Pt2NiZn [P4/mmm], Au substituting for Ni, 1 in 8; PBEsol+DMFT; largest lasting moment of a d shell in the paramagnet 0.413 μB; largest instantaneous moment of a d shell 1.041 μB
Sr2Rh4NiSb3 [C222], Pt substituting for Rh (site 2 of 3), 1 in 12; PBEsol+DMFT; largest lasting moment of a d shell in the paramagnet 0.468 μB; largest instantaneous moment of a d shell 1.154 μB
Ni3Pd3Ge2Si [P31m]; PBEsol+DMFT; largest lasting moment of a d shell in the paramagnet 0.032 μB; largest instantaneous moment of a d shell 0.959 μB
MnCu4Si2S7 [P1]; PBEsol+DMFT; largest lasting moment of a d shell in the paramagnet 4.756 μB; largest instantaneous moment of a d shell 4.783 μB
VNbO4 [P2/c], (001) surface, 10.0 Å film; PBEsol+DMFT; largest lasting moment of a d shell in the paramagnet 1.944 μB; largest instantaneous moment of a d shell 2.154 μB
CoS2O6F2 [P-3], neutral interstitial S, 33-atom supercell; PBEsol+DMFT; largest lasting moment of a d shell in the paramagnet 2.874 μB; largest instantaneous moment of a d shell 2.897 μB
AlCo4La [P-6m2]; PBEsol+DMFT; largest lasting moment of a d shell in the paramagnet 0.905 μB; largest instantaneous moment of a d shell 1.647 μB
Co2Ir3W, thin (110)-oriented layer, roughly 8 angstroms thick, using the ordered phase's crystallographic axes, outermost cobalt atoms replaced by ruthenium; PBEsol+DMFT; largest lasting moment of a d shell in the paramagnet 0.498 μB; largest instantaneous moment of a d shell 1.621 μB; mass enhancement of the quasiparticles 1.336
Co2NiTe6 [P-31m], sheet, 2 layers; PBEsol+DMFT; largest lasting moment of a d shell in the paramagnet 0.075 μB; largest instantaneous moment of a d shell 1.308 μB; mass enhancement of the quasiparticles 1.113
NiNb4As [P4/mcc], neutral As vacancy, 24-atom supercell; PBEsol+DMFT; largest lasting moment of a d shell in the paramagnet 0.134 μB; largest instantaneous moment of a d shell 1.763 μB
TiMn2S6 [P-3m1]; PBEsol+DMFT; largest lasting moment of a d shell in the paramagnet 3.161 μB; largest instantaneous moment of a d shell 3.395 μB
PtRu [P4/mmm]; PBEsol+DMFT; largest lasting moment of a d shell in the paramagnet 0.258 μB; largest instantaneous moment of a d shell 1.623 μB; mass enhancement of the quasiparticles 1.204